When crystalline WC/a-HfSiO4, interfacial oxygen 2 nm⁻² is calculated with r²SCAN with HSE06 band edges (remark: a learned potential made the glass; doubtful), the hole barrier is 3.895 eV. When largely disordered CaCr/a-ZrO2, interfacial oxygen 2 nm⁻² is calculated with r²SCAN with HSE06 band edges (remark: a learned potential made the glass; doubtful), the hole barrier is 4.406 eV. We ran r²SCAN with HSE06 band edges on Ta2AlC on c-BN(110) (remark: this method failed its lab check) and found that its electron barrier is 3.18 eV and its hole barrier is 2.60 eV. When AuGa2 on 3C-SiC(110) is calculated with r²SCAN with HSE06 band edges (remark: this method failed its lab check), the electron barrier is 0.61 eV and the hole barrier is 1.61 eV. We ran DFT (r2SCAN) on O as an interstitial at the interface of Er3Si5(0001) on Si(111) (0.65×10¹⁴ per cm²) (remark: another sort of site lies lower; an idealized interface; this method failed its lab check) and found that its segregation energy (from the interior of Si) is -1.85 eV, its segregation energy (from the interior of Er3Si5) is -1.18 eV and its shift of the electron barrier (doped less clean) is 0.03 eV. When the interface between La2Sn5 and α-Ga2O3 (0001) is calculated with DFT (r2SCAN), the interface energy is -1.98 J/m². When the cubic GaSb (110)/cubic InAs (110) heterointerface is calculated with hybrid DFT (HSE06), the valence offset (film less substrate) is 0.61 eV. As measured, the interface of GaSb with InAs has a valence band offset of 0.51 eV (GaSb's edge is the higher, (001) face). We ran r²SCAN+rVV10 on P-6m2 TaN(10-10) on Pc Ag2ZnSiO4(010) (remark: this method failed a lab check: work of separation) and found that its work of separation is 1.46 J/m². We ran r²SCAN+rVV10 with HSE06 band edges on the rhombohedral ZrCl2 (0001)/SiO2 (101) (P41212) heterointerface and found that its valence offset (film less substrate) is 4.33 eV and its conduction offset (film less substrate) is -1.85 eV. When a film of orthorhombic CaAg (010) on rhombohedral AlF3 (0001) is calculated with r²SCAN+rVV10 with HSE06 band edges (remark: this method failed a lab check: a barrier's change between two metals on one substrate), the electron barrier is 2.61 eV and the hole barrier is 8.14 eV. We ran DFT (r2SCAN) on the interface between VB and Ge (001) and found that its interface energy is 2.37 J/m². We ran r²SCAN with hybrid band edges on a-Ba0.7Nb0.3O1.45 on top of 4H-SiC (remark: a learned potential made the glass) and found that its hole barrier is 1.964 eV. We ran r²SCAN with HSE06 band edges on crystalline Ta3Os/a-Al2O3, interfacial oxygen 7 nm⁻² (remark: a learned potential made the glass; doubtful) and found that its hole barrier is 3.703 eV. When the interface between Pt3Ga and GaAs (001) is calculated with DFT (r2SCAN), the interface energy is 0.53 J/m². We ran r²SCAN+rVV10 with HSE06 band edges on a film of hexagonal ZrNi3 (10-10) on tetragonal MgSiAs2 (110) (remark: this method failed a lab check: a barrier's change between two metals on one substrate) and found that its electron barrier is 0.74 eV and its hole barrier is 1.02 eV. When the chalcopyrite CuAlTe2 (001)/cubic CuI (100) heterointerface, lattice match 2 is calculated with r²SCAN+rVV10 with HSE06 band edges (remark: not checked against measurements), the valence offset (film less substrate) is 0.01 eV and the conduction offset (film less substrate) is -0.44 eV.